Simulation summary

When the (001) face of Fe₄NiPd₄ in I4/mmm (7.2 Å film) is calculated with PBEsol, the surface energy γ is 2.19 J/m2.
We ran vdW-DF-C09 on the (001) face of B₃Nb₂ in Cmcm (6.2 Å film) (remark: doubtful: it includes the strain energy of another functional's geometry) and found that its surface energy γ is 3.74 J/m2.
When the (110) face of AuTi₄Zn in P4/mmm (8.5 Å film) is calculated with PET-OMat-S (machine-learned potential), the surface energy γ is 1.76 J/m2.
When the (100) face of Fe₈Zn in I4/mmm (8.4 Å film) is calculated with HISS (remark: doubtful: it includes the strain energy of another functional's geometry), the surface energy γ is 1.80 J/m2.
We ran r2SCAN on the (010) face of Au₄InSn₂ in Pbam (5.2 Å film) and found that its surface energy γ is 0.59 J/m2.
When the (110) face of CuRu₄Zr₅ in P4/mmm (6.8 Å film) is calculated with MACE-MPA-0 (machine-learned potential), the surface energy γ is 1.75 J/m2.
When the (001) face of F₄Fr₅H in I4/m (12.3 Å film) is calculated with PBEsol, the surface energy γ is 0.11 J/m2.
When the (110) face of CoFe₂Mn in Pmm2 (10.2 Å film) is calculated with PBEsol, the surface energy γ is 3.02 J/m2.
We ran optB86b-vdW on the (100) face of BMn₂ in I4/mcm (10.0 Å film) (remark: doubtful: it includes the strain energy of another functional's geometry) and found that its surface energy γ is 4.04 J/m2.
When the (001) surface of Sc2InN3 in Cmcm (9.1 Å film) is calculated with LDA (remark: doubtful: it includes the strain energy of another functional's geometry), the surface energy γ is 1.30 J/m2.
We ran r2SCAN+SOC on the (110) surface of Au4Ag4Sn in I4/mmm (18.9 Å film) (remark: doubtful: it includes the strain energy of another functional's geometry) and found that its surface energy γ is 1.13 J/m2.
When the (100) surface of Mg2Ir2Si in P4/mbm (6.1 Å film) is calculated with r2SCAN, the surface energy γ is 1.93 J/m2.
When the (010) face of Al₅AsP₄ in Cm (5.8 Å film) is calculated with PBEsol, the surface energy γ is 1.01 J/m2.
We ran rev-vdW-DF2 on the (001) face of N₂ScY in I4₁/amd (11.6 Å film) (remark: doubtful: it includes the strain energy of another functional's geometry) and found that its surface energy γ is 1.29 J/m2.
We ran HISS on the (010) face of CdMg₂S₂Se in Cmc2₁ (3.6 Å film) (remark: doubtful: it includes the strain energy of another functional's geometry) and found that its surface energy γ is 0.39 J/m2.
We ran PET-MAD-S 1.6 (machine-learned potential) on the (101̄1) face of Ge₇Ta₁₀ in P3̄1m (8.4 Å film) and found that its surface energy γ is 2.05 J/m2.
We ran BLYP on the (110) surface of Mg2Y3Ag in P4/mmm (10.4 Å film) (remark: doubtful: it includes the strain energy of another functional's geometry) and found that its surface energy γ is 0.84 J/m2.
When the (11-20) surface of CsMnInCl6 in P312 (13.1 Å film) is calculated with r2SCAN+rVV10 (remark: doubtful: it includes the strain energy of another functional's geometry), the surface energy γ is 0.24 J/m2.
When the (100) face of KP in P2₁2₁2₁ (15.0 Å film) is calculated with PBEsol, the surface energy γ is 0.45 J/m2.
We ran HSE06 on the (0001) face of AsFr₃ in P6₃/mmc (17.0 Å film) (remark: doubtful: it includes the strain energy of another functional's geometry) and found that its surface energy γ is 0.13 J/m2.
We ran optPBE-vdW on the (101̄1) face of Co₃Fe₂ in R3̄m (8.5 Å film) (remark: not the ground state; doubtful: it includes the strain energy of another functional's geometry) and found that its surface energy γ is 2.44 J/m2.
When the (112̄0) face of Ga₅Sr in P6/mmm (11.4 Å film) is calculated with optB88-vdW (remark: doubtful: it includes the strain energy of another functional's geometry), the surface energy γ is 0.74 J/m2.
When the (101̄0) face of PbSe in P6₃/mmc (7.3 Å film) is calculated with HSE06 (remark: doubtful: it includes the strain energy of another functional's geometry), the surface energy γ is 0.21 J/m2.
When the (112̄0) face of As₂Ga₅N₂Sb in R3m (7.4 Å film) is calculated with WC (remark: doubtful: it includes the strain energy of another functional's geometry), the surface energy γ is 0.09 J/m2.
We ran PET-OMAD-S (machine-learned potential) on the (110) face of AsCa₂PSn₂ in P4mm (5.9 Å film) and found that its surface energy γ is 0.41 J/m2.
We ran r2SCAN on the (112̄0) face of HgSe₂Te₃Zn₄ in R3m (6.3 Å film) and found that its surface energy γ is 0.26 J/m2.
We ran r2SCAN on the (010) face of Hf₄TiZr₃ in Pmn2₁ (12.6 Å film) and found that its surface energy γ is 2.01 J/m2.
When the (010) surface of WPt5 in Cmmm (17.6 Å film) is calculated with HSE06 (remark: doubtful: it includes the strain energy of another functional's geometry), the surface energy γ is 1.75 J/m2.
When the (010) face of CuMg₂ in Fddd (4.5 Å film) is calculated with r2SCAN, the surface energy γ is 1.06 J/m2.
We ran PET-OMAD-S (machine-learned potential) on the (110) surface of Zr2MoAu in P4/mmm (9.6 Å film) and found that its surface energy γ is 1.80 J/m2.
When the (110) face of HfScZn₂ in Fm3̄m (9.3 Å film) is calculated with PBEsol, the surface energy γ is 1.68 J/m2.
When the (110) surface of MnP-type PdGe in Pnma (9.1 Å film) is calculated with SOGGA (remark: doubtful: it includes the strain energy of another functional's geometry), the surface energy γ is 1.46 J/m2.